According to LDA, perovskite SrSnO3 ((110) film at 0% biaxial strain, space group P-1, pseudocubic axes a ≤ b) (remark: the same calculation in r2SCAN+rVV10 missed its lab check; functionals give different space groups; r2SCAN+rVV10 missed a lab check of how strain shifts anatase's soft mode) has a soft-mode share of the ionic permittivity along b of 0.19 and a soft-mode share of the ionic permittivity along c of 0.20. At the PBE0-D3(BJ)/SMD//B3LYP-D4 level, Si-H cleavage in SiH₂(NH₂)-H + OH⁻ (aq) (model cluster of hydrogen-rich nitride or polysilazane) (3 extra explicit H2O, [etchant] = 1 M, associative pathway) (remark: this method missed its lab check; the change with temperature is unreliable) shows a log10 of the Eyring rate per bond in s⁻¹ (80 °C, 1 mol/L of etchant) of 4.8. At the r2SCAN+rVV10 level, the reaction O-H* + ZnMe2 → O-ZnMe* + CH4 (first ligand exchange) on hydroxylated α-Al₂O₃(0001), with 15.3 bridging OH per nm² (1.37 nm² surface cell) shows a H-C distance at the transition state (a bond that the reaction forms) of 1.30 Å, a Zn-O distance at the transition state (a bond that the reaction forms) of 2.74 Å, a O-H distance at the transition state (a bond that the reaction breaks) of 1.37 Å, a Zn-C distance at the transition state (a bond that the reaction breaks) of 2.21 Å and a lower bound on the transition state's imaginary frequency of 863 cm-1. At the PBEsol (partly with r2SCAN force constants) + T-matrix and Boltzmann transport level, Mo on Al's site in wurtzite AlN [P63mc] (charge -1, 4 unpaired electrons, no free-carrier scattering, 1e20 defects/cm³, averaged over directions) (remark: the same calculation in r2SCAN missed its lab check on dopants that give free carriers; the defect's scattering is probably a little low; leaves out scattering by the defect's spin or reorientation; rough, as an atom is too loosely held to be harmonic; rough, as its distortion may be an artifact of one k-point) shows a reduction of the lattice thermal conductivity at 300 K of 69 % and an added thermal resistivity at 300 K of 7.3 m K/kW. According to r2SCAN, an N vacancy with added 2 H near the interface of Si3N4 on the polar faces of GaN (1.5 Å into the amorphous Si3N4 from interface 1, the Ga face, (0001), of GaN against Si3N4) (remark: one site in one model; the defect moves or rebonds away from this site; not checked against measurements) has a passivation reaction energy (negative if exothermic) exchanging atoms with H2 molecules (Fermi level at mid-gap of GaN) of -1.19 eV. At the rev-vdW-DF2 level, the reaction Rh(MeCp)(chd)* → Rh(MeCp)* + chd* on Rh(111) precovered with 1.3 (MeCp) per nm² (1.57 nm² cell, chd: 1,3-cyclohexadiene) (remark: this method missed its lab check on clean surfaces' barriers; the barrier may be too high, as the path starts above the reactants' lowest state; the saddle is mainly another motion than the bond's breaking; the clean surface's value is doubtful) shows an energy of the transition state less that on the clean surface, both relative to the gas of 0.74 eV. At the r2SCAN level, an O atom (bonded to 2 Ga and 1 Zn; 3.57 Å from the defect) at interstitial H (charge -1; as a hydroxyl; nearest metals Zn at 2.2 Å, Zn at 2.3 Å, Ga at 2.4 Å, Ga at 2.5 Å and Zn at 2.6 Å) in amorphous Ga-Zn oxide (Ga:Zn = 1:1) (remark: not checked against measurements; a learned potential made the glass; metals trap two of the electrons; includes a lasting rearrangement of the glass; without the cell's charged background, about 0.2 eV higher per unit of positive charge; with the core hole its sign may differ) shows an initial-state O 1s binding-energy shift (relative to its element's mean in the defect-free film) of -0.07 eV and an initial-state O 1s binding-energy shift (relative to the same atom without the defect) of -0.10 eV. At the r2SCAN level, diffusion of the pair of substitutional Mn and a vacancy on Al sites along the Σ5 (310)[001] symmetric tilt grain boundary in L12 Al3Sc (remark: not checked against measurements) shows a segregation energy from the same defect in bulk Al3Sc (negative if bound) of -2.21 eV.